Calculated properties

crystal  space group  system  functional  remark  result
CdHg2Zn2S5  R3m  pressurized to 4 GPa  DFT (PBEsol)  -  CBM effective mass 0.07 m₀
Mn6RuPd  Pm-3  -  MACE-MPA-0 (machine-learned potential)  not the ground state  Hill-averaged shear modulus GH 38.17 GPa; E_VRH 101.3 GPa; elastic stiffness c11 225.2 GPa; elastic stiffness c12 34.29 GPa; elastic stiffness c44 18.37 GPa; Voigt-Reuss-Hill Poisson ratio ν_VRH 0.328
HfPdCuIn  F-43m  -  MS-PBEl  -  V/N 16.7 A^3/atom
Fe2CrCSn  P4/mmm  +2% biaxial strain in the (001) plane, other dimensions held  DFT (PBEsol)  -  N(E) within ~0.2 eV of EF 0.772 states/eV per atom; spin polarization ratio near the Fermi energy -28.06 %; highest spin magnetic moment among all atomic sites 1.461 μB; orbital magnetic moment of the most magnetic element 0.026 μB; energy difference ΔE with respect to the unstrained lattice 9.492 meV/atom; half-trace of the in-plane stress tensor (compression negative) 7.619 GPa